First-principles data

Compound, System, Method, Remark, Electric quadrupole coupling constant C_Q of the O-17 nucleus [MHz]
a-InGaZnO₄ (cooling rate 270 K/ps), "O atom (bonded to 3 Ga at 1.86 to 1.91 Å), defect-free, quenched sample 2", r2SCAN with semicore states, such values missed their lab check; a learned potential made the glass, 5.31